Computed values

Compound & Case & Theory & Remark & Initial-state part of the W 4f shift (relative to the mean line inside the monolayer WSe2 without the defect) [eV] & Final-state (screening) part of the W 4f shift (relative to the mean line inside the monolayer WSe2 without the defect) [eV] \\
\hline
amorphous HfO2 film on a monolayer of WSe2 & W atom (bonded to 1 H at 1.88 Å and 5 Se at 2.49 to 2.53 Å; bonded to the added H; 3.1 Å into the monolayer WSe2 from the other interface) at a Se vacancy with added 2 H (charge -1; spin moment 1 μB; 2.0 Å into the monolayer WSe2 from the interface) in a stack & PBEsol ΔSCF on HSE06+D3(BJ) geometries & atoms' shifts narrowly missed their lab check; one small model of the interface & -0.51 & 0.00 \\